Computed values

r²SCAN+rVV10 run on clean Si(111)-2×2 with adatoms, band of the wag of BH2 bonded to Si (one mode per cell) at the reacting site after the step BH3(g) → BH2* + H* (at an adatom and the nearest rest atom (bare Si and bare Si)), 1.5 nm² cell (remark: not checked against measurements; this method's intensities are noisy on Si and Ge, and weak ones by twofold or more; the product may have lower forms) finished: infrared intensity (per cell, field normal to the surface) = 4.3 km/mol
rev-vdW-DF2//r²SCAN+rVV10 run on amorphous Ta2O5 with 4.7 OH per nm², reaction O-H* + Ti(NMe2)4 → O-Ti(NMe2)3* + HNMe2 (first ligand exchange), 1.27 nm² cell (remark: r2SCAN+rVV10 missed its lab check on barriers; no saddle was found; one patch of a glass that a learned potential made; the barrier from the intact adsorbed state is unknown) finished: overall barrier (largest rise from any state to a later one, desorption included) = 0.38 eV
r2SCAN run on W substituting for Si at the Σ11 (113)[1-10] symmetric tilt grain boundary in fluorite CoSi2, one solute atom per 0.94 nm² (remark: not checked against measurements) finished: segregation energy from a substitutional site in bulk CoSi2 (negative if bound) (most stable site) = -0.26 eV
HSE06 on r²SCAN+rVV10 geometries run on layered hexagonal (held flat) Al0.67Sc0.33N with Ga on 16.7% of the cation sites, stress-free, one quasi-random Al24Sc16Ga8N48 cell (remark: not checked against measurements) finished: highest filled level relative to the wurtzite phase's (aligned at the anions) = 1.23 eV, lowest empty level relative to the wurtzite phase's (aligned at the anions) = -0.49 eV
r²SCAN+rVV10 run on a free-standing (101) film of 8 cation layers cut from tetragonal (P42/nmc) Hf0.5Zr0.5O2, indexed on a 3.6 × 3.6 × 5.2 Å cell, Hf and Zr in alternate planes, bare (remark: not checked against measurements) finished: mean bond length of O bound to 3 cations (at the surface) = 2.23 Å, mean Bader charge of O bound to 3 cations (at the surface) = -1.34 e, mean bond length of O bound to 4 cations (at the surface) = 2.20 Å, mean Bader charge of O bound to 4 cations (at the surface) = -1.33 e
PW6B95-D3(BJ)//ωB97X-D3(BJ) run on ligand-exchange pathway from TiF₄ + SiH₂I₂ to TiF₃I + SiH₂FI in the gas phase (remark: not checked against measurements) finished: activation enthalpy at 298 K (from separated reactants, singlet path) = 56.6 kJ/mol
r2SCAN run on monoclinic gallia, H–H defect pair (Hᵢ–Hᵢ), charge 0, Cs symmetry, atom: one of the defect's two H, with 1 H as neighbours (remark: the structure may be metastable in r2SCAN) finished: single-atom (Einstein) wavenumber (stiffest axis, with all other atoms held) = 3155 cm-1, single-atom (Einstein) wavenumber (middle axis, with all other atoms held) = 903 cm-1, single-atom (Einstein) wavenumber (softest axis, with all other atoms held) = 828 cm-1
RPBE//rev-vdW-DF2 run on reaction Si3H8* → SiH3SiH2* + SiH3* on Si-terminated C54-TiSi2(111) precovered with 8.8 Br per nm², supercell area of 1.36 nm² (remark: not checked against measurements; the surface itself rearranges; the layer rearranges into a lower form than its reference; it may split as it lands; the layer rearranges into a higher form than its reference, and a lower one may exist; an adsorbed state may be short-lived; the layer has a lower arrangement that the search missed; the search may have missed a lower arrangement of the layer; may include a further rebuilding of the surface; the layer is metastable) finished: reaction energy (each species adsorbed separately) = 2.60 eV
rev-vdW-DF2 run on transition state for inward diffusion of H at RhAl(110) with mixed Al/Rh termination, 1.3 H atoms per nm², between the lowest-energy surface and subsurface (depth ≤ 2.15 Å) sites finished: vibrational frequency of H in the fixed host (lower of two modes across the path) = 1284 cm⁻¹, vibrational frequency of H in the fixed host (higher of two modes across the path) = 1331 cm⁻¹
PBEsol ΔSCF on r²SCAN+rVV10 geometries run on hydroxyl-covered anatase TiO₂(001) with a terminal OH density of 4.7 × 10¹⁴ cm⁻², N atom (in C11H24HfN3; bonded to 2 C and Hf; N-C 1.45 Å, N-Hf 2.08 Å) of reacted HfCp(NMe2)3 (turned into C11H24HfN3 (with H from the slab, on O)), at a coverage of 0.78/nm² (remark: not checked against measurements; the real surface's full reconstruction is left out; other products may be lower) finished: core-level N 1s binding-energy shift (relative to N bonded to 2 C and Hf in gaseous HfCp(NMe2)3) = -0.19 eV
scalar-relativistic CCSD(T) run on isolated neutral Si–Tc atom pair, lowest-lying state found, measured from the free-atom dissociation limit (remark: not checked against measurements) finished: interaction energy (0.5 Å apart) = 1142.3 eV, interaction energy (0.6 Å apart) = 648.8 eV, interaction energy (0.7 Å apart) = 397.9 eV, interaction energy (0.8 Å apart) = 252.6 eV, interaction energy (0.9 Å apart) = 160.9 eV, interaction energy (1 Å apart) = 101.1 eV
PW6B95-D3(BJ)//ωB97X-D3(BJ) run on oxidative addition reaction Ni(CO)₃ + CH₃CH₂I → Ni(C₂H₅)I(CO)₃ in the gas phase (remark: the same calculation in ωB97M-V missed its lab check on activation energies; backside and radical paths weren't searched) finished: activation enthalpy at 298 K (from separated reactants, singlet path) = 92.5 kJ/mol